{"compound": "SnHg3Se4", "space_group": "I-42m", "method": "HSE", "calculated smallest direct gap [eV]": 1.583, "hole mass (harmonic mean over directions) [m_e]": 0.708}
{"compound": "W3MoS7Te", "space_group": "P3m1", "system": "Se_Te defect, 1 in 4", "method": "HSE06+D3(BJ)", "substitution energy [eV]": -1.2}
{"compound": "AgAuCuSn(11-20) surface", "space_group": "P3m1", "system": "4.2 Å film", "method": "GGA-PBEsol", "work function [eV]": 4.4}
{"compound": "Mo2CrIr5", "space_group": "Amm2", "system": "C_i (q = 0) defect, 32-atom cell", "method": "HSEsol", "density of states within about 0.4 eV of the Fermi level [states/eV per atom]": 0.470}